DFT results

At the GGA-PBEsol level, a neutral vacancy on the strontium sublattice in tetragonal Ag3Ga4InSr2 in P-4m2, No. 115 (30-atom cell) shows a density of states within about 0.4 eV of the Fermi level of 0.481 states/eV per atom. At the GGA-PBEsol level, trigonal Al2O9Sr3Zr in P-3m1, No. 164 shows a density of states within about 0.4 eV of the Fermi level of 0.565 states/eV per atom. At the TM level, Ca5Cu2Cd in Fmmm shows a density of states within about 0.4 eV of the Fermi level of 0.703 states/eV per atom. At the r²SCAN level, substitutional tantalum on the yttrium site (16-fold site) in monoclinic Ni3Y in C2/m, No. 12 (1 in 9) shows a density of states within about 0.4 eV of the Fermi level of 0.832 states/eV per atom, a spin polarisation near the Fermi level of -27.83 % and a largest spin moment on one atom of 0.336 μB. At the rev-vdW-DF2 level, Ta5Si3 in Fmmm shows a density of states within about 0.4 eV of the Fermi level of 0.371 states/eV per atom. At the rev-vdW-DF2 level, monoclinic S2Ta in Cm, No. 8 shows a density of states within about 0.4 eV of the Fermi level of 0.518 states/eV per atom. According to GGA-PBEsol, a neutral cobalt-on-iron antisite defect (site 1 of 2) in monoclinic Co2FeZr in C2/m, No. 12 (36-atom cell) (remark: doubtful: it relaxed to a cell whose proportions differ from the given one's by over 8%) has a density of states within about 0.4 eV of the Fermi level of 1.231 states/eV per atom, a spin polarisation near the Fermi level of -21.15 %, a net spin moment of the cell of 23.31 μB and a largest spin moment on one atom of 1.940 μB. At the HISS level, Sc substituting for Hf in HfAuCu4 in F-43m (1 in 4) shows a density of states within about 0.4 eV of the Fermi level of 0.318 states/eV per atom. According to v2-sregTM, YSi2 in P6/mmm has a density of states within about 0.4 eV of the Fermi level of 0.521 states/eV per atom. At the GGA-PBEsol level, trigonal BiInSn in P3m1, No. 156 shows a density of states within about 0.4 eV of the Fermi level of 0.481 states/eV per atom. According to r²SCAN, rhombohedral NiPt2Sc4Zn in R-3m, No. 166 has a density of states within about 0.4 eV of the Fermi level of 0.620 states/eV per atom. At the r²SCAN+SOC level, substitutional lithium on the zinc site in hexagonal Rh2YZn3 in P6/mmm, No. 191 (1 in 18) shows a density of states within about 0.4 eV of the Fermi level of 0.587 states/eV per atom.